Q: What does GGA-PBEsol give for boron atoms randomly occupying silicon lattice sites in MoSi2 (No. 139) (Si-site fraction 9%, overall site fraction 5.8/100)?
A: The typical distance from B to the nearest B is 2.98 Å, the typical distance from B to the nearest Mo is 2.46 Å, the typical distance from B to the nearest Si is 2.44 Å, the typical distance from Mo to the nearest Mo is 3.14 Å, the typical distance from Mo to the nearest Si is 2.56 Å and the typical distance from Si to the nearest Si is 2.58 Å.